| formula | symmetry | system | functional | remark | result |
|---|---|---|---|---|---|
| Cs2ZrTe3O12 | R-3m, rhombohedral | face: (0 0 1) | r2SCAN+rVV10 | - | γ_(001) for the most stable termination 1.09 J m-2 |
| ScVGe | I4/mmm | (001) surface | RPBE | on (001), next to Sc | RPBE energy of H2 fragments coadsorbed on neighboring sites 0.04 eV |
| Cu8Zn16Al7BS32 | I-42m, tetragonal | - | B3LYP | - | volume per atom 20 Å3/atom |
| Ca3Mn2Ir2O12(011) surface | P1, triclinic | - | r2SCAN meta-GGA | - | γ_surf 1.1 J m-2 |
| β-CsBiS2 | - | - | r2SCAN meta-GGA | - | bulk modulus 18 GPa |
| Fe6Ga | R-3m, rhombohedral | - | r2SCAN meta-GGA | - | largest atom-resolved magnetic moment 2.77 Bohr magnetons; spontaneous magnetization 2.13 T; magnitude of the spin polarisation P at the Fermi energy 22 %; min(E_non-FM) − E_FM 68 meV per magnetic atom |
| Sc8ZrN6 | R-3 | - | DFT-LDA | - | ρ 4.38 g/cm3; decomposition energy ΔE_d (compound minus competing phases) 4 meV per atom; electronic DOS g(E_F) 0.32 per eV per atom |
| Sr4AuCd3(001) surface | Pmm2, orthorhombic | - | r2SCAN meta-GGA | - | ΔE_ads of undissociated N2 at the r²SCAN level -0.24 eV |
| tetragonal LiInO2(001) surface | - | - | r2SCAN meta-GGA | - | γ_surf 0.9 J m-2 |
| CuIn3As2Se2 | P-4m2, tetragonal | - | r2SCAN+rVV10 | - | net spin moment 0.0 Bohr magnetons per atom |
| VMoC | P3m1, trigonal | - | r2SCAN meta-GGA | - | volume per atom 12 Å3/atom |
| ScTi3N4(201) surface | Cmmm, orthorhombic | - | RPBE | on (201), O next to Sc, H to N and Sc | dissociation barrier of adsorbed H2O (RPBE) 0.26 eV; transition-state energy E_TS for dissociative adsorption of H2O with the RPBE functional -0.12 eV |
| BaNi2In9 | P6/mmm, hexagonal | - | r2SCAN+rVV10 | - | net spin moment 0.0 Bohr magnetons per atom |
| Ge23O44(CO4) | C2, monoclinic | window: 1000 1400 | HSE06 hybrid DFT | - | frequency of the most intense IR-active phonon from 1000 to 1400 cm⁻¹ with the HSE06 hybrid functional 1094 cm^-1; integrated intensity of the most intense IR peak in the 1000–1400 cm⁻¹ region calculated with HSE06 869 km/mol per formula unit; ΣI_IR/V (1000–1400 cm⁻¹, HSE06) 2.08 km/mol per Å³; intensity of the strongest IR band between 1000 and 1400 cm⁻¹ relative to the total intensity of the whole IR spectrum (HSE06) 2 %; highest Γ-point phonon frequency without LO–TO splitting (HSE06) 1094 cm^-1 |
| La2ZrO5 | Pnma, orthorhombic | - | HSE06 hybrid DFT | - | computed E_gap 5.2 eV |
| Co8Al20O | P-6m2, hexagonal | spin-paired calculation | r2SCAN meta-GGA | - | E_form -0.4 eV/atom |